Calculated properties

At the DFT-r2SCAN level, MgRuIn4 [I4/mcm] shows a bulk modulus of 72 GPa.
According to DFT-r2SCAN, TaRuIrGa [I-4m2] has a bulk modulus of 267 GPa.
According to DFT-r2SCAN, CeUSbN2 [I4mm] has a bulk modulus of 84 GPa.
At the r2SCAN+rVV10 level, C14H12CuN4O4 [C2/c] shows a bulk modulus of 21 GPa.